When a single gas-phase pair of neutral F and Os atoms (state: lowest found, energy reference: free atoms) is calculated with scalar-relativistic r2SCAN (remark: not checked against measurements), the interaction potential at an internuclear distance of 0.2 Å is 10635.0 eV, the interaction potential at an internuclear distance of 0.25 Å is 6546.1 eV, the interaction potential at an internuclear distance of 0.3 Å is 4217.5 eV, the interaction potential at an internuclear distance of 0.35 Å is 2803.4 eV, the interaction potential at an internuclear distance of 0.4 Å is 1936.0 eV and the interaction potential at an internuclear distance of 0.45 Å is 1378.9 eV. When the third transition state in the aqueous cleavage of the Ge-N bond of Ge(OH)3-NHGeH3 (a cluster model of germanium oxynitride) by OH⁻ (3 further explicit waters, etchant at 1 mol/L, associative path; at this point: H transfer) is calculated with ωB97M-V/SMD//B3LYP-D4, the Wiberg bond index of the Ge–N bond to the leaving group is 0.42, the IAO partial charge of the central Ge is 1.66 e and the IAO-derived partial atomic charge on the N being displaced is -0.85 e. When the dissociation of adsorbed AlHI2 into adsorbed AlHI and I on Mo(110) is calculated with harmonic transition-state theory on RPBE//rev-vdW-DF2, the log10 of the probability of reaction per surface impingement from the gas at 300 °C is 0.0. We ran hybrid DFT (HSE06) on Mg on Zn's site next to a vacancy of Zn in InGaZnO4 (P2/m) (Ga and Zn ordered in rows, charge -1, spin 1/2, about C1 symmetry, nucleus: Ga with 5 O at 1.87 to 2.15 Å, 1.89 Å from the atom with the most spin) (remark: this charge is never the stable one) and found that its ⁶⁹Ga quadrupolar coupling constant CQ is -11.5 MHz, its quadrupolar asymmetry parameter ηQ is 0.65, its spin-up minus spin-down electron count in the atom's Voronoi cell is -0.009 electrons, its atomic s spin population ρs (PAW sphere) is -0.006 electrons, its p-orbital spin population in the atom's PAW sphere is -0.010 electrons and its d-orbital spin population in the atom's PAW sphere is 0.003 electrons. When a Zn atom (bonded to 5 O; to 4 O without the defect; 1.87 Å from the defect) at an O vacancy (charge +2; the missing O was bonded to 2 Ga and 1 Zn; nearest metals Zn at 1.9 Å, Ga at 2.2 Å, Zn at 2.5 Å, Zn at 2.6 Å and Ga at 2.9 Å) in a-InGaZnO (In:Ga:Zn = 1:1:2) is calculated with DFT (r2SCAN) (remark: not checked against measurements; a learned potential made the glass; includes a lasting rearrangement of the glass; without the cell's charged background, about 0.2 eV higher per unit of positive charge; with the core hole its sign may differ), the Zn 1s binding energy shift in the initial-state approximation, relative to the Zn mean in the pristine film is -0.40 eV and the Zn 1s BE shift (initial state only, same atom, defective minus pristine) is -0.32 eV. We ran HSE06 (partly with r2SCAN force constants) + T-matrix and Boltzmann transport on an As-for-O substitution (As_O) in corundum-type gallium(III) oxide (defects of charge -1 at 1×10²⁰ cm⁻³, no scattering by free electrons or holes, mean over crystal directions) (remark: the same calculation in r2SCAN missed its lab check on dopants that give free carriers; the defect's scattering is probably a little low) and found that its 200 K lattice thermal conductivity is 14.7 W/(m K), its 400 K lattice thermal conductivity is 8.09 W/(m K) and its 600 K lattice thermal conductivity is 5.80 W/(m K). When a surface Hf atom (bonded to 6 O, and to S of the adsorbate; 1.6 Å below the adsorbate-free surface's top heavy atom) beside intact adsorbed thiophene on HfO2(-111) (monoclinic, hydroxylated, 2.3 terminal OH nm⁻² + 2.3 bridging OH nm⁻²) (surface coverage 0.76 nm⁻²) is calculated with r2SCAN+rVV10, the smallest bonded Hf–O distance is 2.03 Å, the Hf-O bond length (max) is 2.22 Å and the r(Hf_surf–S_ads) is 2.92 Å. We ran rev-vdW-DF2//r2SCAN+rVV10 on the reaction MoCl5 → MoCl4* + Cl* at a full inhibitor layer of pyrrole (bound by pyrrole → C4H4N* + ½ H2; 3.9 per nm²), less one molecule per cell, on pristine TiN(100) (surface cell area 1.78 nm²) (remark: not checked against measurements; from a constrained structure, not a true saddle; the inhibitors move aside, over an unknown barrier) and found that its TS energy relative to separated reactants is -2.33 eV and its shift of the transition-state energy by the inhibitor, inhibited less uninhibited surface, each at its best site is 2.50 eV. When the reaction Hf(CH3)2(Cp)* → Hf(CH3)(Cp)* + CH3* on Si-terminated HfSi(210) (axes b < c < a) is calculated with rev-vdW-DF2 (remark: this method puts whole depositions too far uphill), the surface reaction energy ΔE, each adsorbate in its own cell is 0.35 eV. When the gas-phase reaction GaH2(OEt) → GaH2 + OEt is calculated with PBE0-D3(BJ) (remark: not checked against measurements), the bond dissociation enthalpy at 298 K is 371.5 kJ mol⁻¹ and the reaction entropy ΔSr (298 K, 1 bar) is 167 J/(mol K). We ran r2SCAN+rVV10 on an O adatom on Ta(110) (remark: not checked against measurements) and found that its ΔE_ads from the free atom (negative = exothermic) is -8.291 eV. When a single gas-phase pair of neutral Ni and La atoms (lowest state found, head-on (180° c.m. scattering), c.m. energies) is calculated with scalar-relativistic CCSD(T) (remark: not checked against measurements), the closest-approach distance at 1 eV is 1.705 Å, the closest-approach distance at 3 eV is 1.634 Å, the closest-approach distance at 10 eV is 1.489 Å, the closest-approach distance at 30 eV is 1.303 Å, the closest-approach distance at 300 eV is 0.860 Å and the closest-approach distance at 1000 eV is 0.635 Å.